DFT results

With r2SCAN, we obtain for CaZr₂Pd₃ (P4/mmm) (remark: metallic, and in good metals electrons carry most of the heat) a bulk/shear modulus ratio of 3.06, a longitudinal sound velocity v_L of 4.27 km/s, a S-wave velocity V_S of 2.03 km/s, an average sound speed v_avg of 2.29 km/s, a θ_D of 250 K and a theoretical minimum κ_L of 0.63 W m-1 K-1.

With r2SCAN, we obtain for KHg(SCN)₃ (P2₁/m) a bulk/shear modulus ratio of 2.40, a longitudinal sound velocity v_L of 2.56 km/s, a S-wave velocity V_S of 1.33 km/s, an average sound speed v_avg of 1.48 km/s, a θ_D of 160 K and a theoretical minimum κ_L of 0.38 W m-1 K-1.

With r2SCAN, we obtain for NH₄GdP₄O₁₂ (C2/c) a bulk/shear modulus ratio of 1.15, a longitudinal sound velocity v_L of 4.92 km/s, a S-wave velocity V_S of 3.13 km/s, an average sound speed v_avg of 3.44 km/s, a θ_D of 461 K and a theoretical minimum κ_L of 1.3 W m-1 K-1.

With r2SCAN+U, we obtain for Bi₂NiGeO₆ (R3) a bulk/shear modulus ratio of 2.25, a longitudinal sound velocity v_L of 4.65 km/s, a S-wave velocity V_S of 2.46 km/s, an average sound speed v_avg of 2.75 km/s, a θ_D of 357 K and a theoretical minimum κ_L of 1.0 W m-1 K-1.

Calculations on Eu₂O₂Br (C2/m) with r2SCAN yield a bulk/shear modulus ratio of 2.22, a longitudinal sound velocity v_L of 3.67 km/s, a S-wave velocity V_S of 1.95 km/s, an average sound speed v_avg of 2.18 km/s, a θ_D of 236 K and a theoretical minimum κ_L of 0.56 W m-1 K-1.

With r2SCAN+U, we obtain for NiCr₃P₆Te₂O₂₄ (P1) a bulk/shear modulus ratio of 1.21, a longitudinal sound velocity v_L of 5.63 km/s, a S-wave velocity V_S of 3.53 km/s, an average sound speed v_avg of 3.89 km/s, a θ_D of 499 K and a theoretical minimum κ_L of 1.3 W m-1 K-1.

Calculations on MnPt₆In (Fm-3m) with r2SCAN (remark: metallic, and in good metals electrons carry most of the heat) yield a bulk/shear modulus ratio of 3.01, a longitudinal sound velocity v_L of 4.22 km/s, a S-wave velocity V_S of 2.03 km/s, an average sound speed v_avg of 2.28 km/s, a θ_D of 271 K and a theoretical minimum κ_L of 0.74 W m-1 K-1.

Calculations on Ag₃PTe₄ (Pmn2₁) with r2SCAN+rVV10 yield a bulk/shear modulus ratio of 3.36, a longitudinal sound velocity v_L of 3.09 km/s, a S-wave velocity V_S of 1.42 km/s, an average sound speed v_avg of 1.60 km/s, a θ_D of 154 K and a theoretical minimum κ_L of 0.34 W m-1 K-1.

Calculations on Y2Hf3Zn2 (R3m) with r2SCAN (remark: metallic, and in good metals electrons carry most of the heat) yield a bulk/shear modulus ratio of 1.80, a longitudinal sound velocity v_L of 3.95 km/s, a S-wave velocity V_S of 2.23 km/s, an average sound speed v_avg of 2.48 km/s, a θ_D of 263 K and a theoretical minimum κ_L of 0.59 W m-1 K-1.

With r2SCAN, we obtain for YCuO₃ (Pnma) a bulk/shear modulus ratio of 2.11, a longitudinal sound velocity v_L of 6.22 km/s, a S-wave velocity V_S of 3.35 km/s, an average sound speed v_avg of 3.74 km/s, a θ_D of 497 K and a theoretical minimum κ_L of 1.4 W m-1 K-1.

Calculations on LaGaSe₂ (C2) with r2SCAN+rVV10 yield a bulk/shear modulus ratio of 1.64, a longitudinal sound velocity v_L of 4.34 km/s, a S-wave velocity V_S of 2.52 km/s, an average sound speed v_avg of 2.79 km/s, a θ_D of 286 K and a theoretical minimum κ_L of 0.62 W m-1 K-1.

With r2SCAN, we obtain for In₃SeS₃ (I-43m) (remark: metallic, and in good metals electrons carry most of the heat) a bulk/shear modulus ratio of 1.90, a longitudinal sound velocity v_L of 4.14 km/s, a S-wave velocity V_S of 2.30 km/s, an average sound speed v_avg of 2.57 km/s, a θ_D of 268 K and a theoretical minimum κ_L of 0.60 W m-1 K-1.